DFT results

We ran transition-state theory on rev-vdW-DF2//r2SCAN+rVV10 on bis(cyclopentadienyl)dimethylhafnium adsorbed on a full inhibitor layer of butanethiol (bound by BuSH → C4H9* + S* + ½ H2; 2.7 per nm²) on clean W(110) (at a gas pressure of 10 Pa, in a 1.48 nm² simulation cell) (remark: not checked against measurements; with estimated vibrations) and found that its log10 of the equilibrium fractional coverage by the intact molecule, ignoring reactions (250 °C) is -8.2.